amorphous gallium-zinc oxide (1:1 Ga:Zn), O atom (bonded to 4 Zn; 3.72 Å from the defect) at interstitial H (charge +1; as a hydroxyl; nearest metals Zn at 2.4 Å, Zn at 2.5 Å, Zn at 2.5 Å, Ga at 3.0 Å and Zn at 3.0 Å)
functional: r²SCAN
remark: not checked against measurements; a learned potential made the glass; without the cell's charged background, about 0.2 eV higher per unit of positive charge; with the core hole its sign may differ
initial-state ΔBE(O 1s) vs. the O mean in the defect-free film: -0.05 eV
O 1s binding energy shift without final-state effects, relative to the same atom in the absence of the defect: 0.27 eV

(101)-oriented alpha-cristobalite SiO₂ with 4.9 Q3 Si-OH surface sites per nm², band of the O-H stretch of hydrogen-bonded OH bonded to Si (one mode per cell) at the reacting site before the step O-MoCl3(OH)* + H2O → O-MoCl2(OH)2* + HCl (earlier: MoCl5 binds at O-H and loses Cl as HCl, then H2O replaces the grafted group's Cl with OH, releasing HCl), 1.6 nm² cell
functional: rev-vdW-DF2
remark: such values missed their lab check in r2SCAN+rVV10
harmonic normal-mode frequency: 3491 cm-1